[rMS-RPBEl] YZnPO (R-3m): formation energy = -1.83 eV per atom